Computed values

crystal & symmetry & system & functional & ΔE relative to the P21/m ordered structure (30% unlike pairs) [meV/atom] \\
\hline
monoclinic ordered Hf₀.₂₅Ti₀.₇₅Si & P2₁/m, monoclinic & ordering with P21/m symmetry, 40% of pairs unlike & MACE-MPA-0 (machine-learned potential) & -1.111 \\